Calculated properties

Within r2SCAN+rVV10, rhombohedral AgScTe2 (R-3m) is found to have a field gradient Vzz (Te) of 0.70 ×10²¹ V/m² and a field gradient's asymmetry (Te) of 0.00. tetragonal Y2AgAu (P4/mmm) was studied in r2SCAN, where its field gradient Vzz (Y) equals -0.03 ×10²¹ V/m², its field gradient Vzz (Ag) equals 1.64 ×10²¹ V/m² and its field gradient's asymmetry (Ag) equals 0.00. trigonal RbBaMoF6 (P-31c) was studied in r2SCAN+U, where its field gradient Vzz (F) equals 6.86 ×10²¹ V/m² and its field gradient's asymmetry (F) equals 0.17. Ta3Mo2Cr (Cmmm) was studied in r2SCAN, where its field gradient Vzz (Cr) equals -0.60 ×10²¹ V/m², its field gradient's asymmetry (Cr) equals 0.17, its quadrupole coupling size (Cr) equals 2.18 MHz and its highest NQR line (Cr) equals 1.10 MHz. Within r2SCAN, hexagonal Ca3PtGa3Ge2 (P-62m) is found to have a field gradient Vzz (Ca) of -0.79 ×10²¹ V/m², a field gradient's asymmetry (Ca) of 0.40, a quadrupole coupling size (Ca) of 0.782 MHz, a highest NQR line (Ca) of 0.165 MHz, a field gradient Vzz (Ga) of -6.84 ×10²¹ V/m² and a field gradient's asymmetry (Ga) of 0.33. trigonal La2Au4SnBi (P-3m1) was studied in r2SCAN, where its field gradient Vzz (La) equals 1.43 ×10²¹ V/m², its field gradient's asymmetry (La) equals 0.00, its quadrupole coupling size (La) equals 7.14 MHz, its highest NQR line (La) equals 1.53 MHz, its field gradient Vzz (Sn) equals -10.8 ×10²¹ V/m² and its field gradient's asymmetry (Sn) equals 0.00. Within r2SCAN, tetragonal La2Cu2AsO2Te (P4mm) is found to have a field gradient Vzz (Cu) of 1.28 ×10²¹ V/m², a field gradient's asymmetry (Cu) of 0.34, a quadrupole coupling size (Cu) of 6.83 MHz, a highest NQR line (Cu) of 3.48 MHz, a field gradient Vzz (As) of -12.5 ×10²¹ V/m² and a field gradient's asymmetry (As) of 0.00. monoclinic Rb2Ra3Br8 (C2/m) was studied in r2SCAN+rVV10, where its field gradient Vzz (Rb) equals 1.33 ×10²¹ V/m², its field gradient's asymmetry (Rb) equals 0.49, its quadrupole coupling size (Rb) equals 4.31 MHz and its highest NQR line (Rb) equals 2.24 MHz.